Calculated properties

r²SCAN run on (110)-oriented Co2GeRuSi2 surface (space group P4mm, No. 99), 4.1 Å thick film (remark: doubtful) finished: γ_surf = 1.3 J/m2
GGA-PBEsol run on Ag8Ge (space group I4/mmm), (100) surface, 12.9 Å film finished: γ_surf = 1.1 J/m2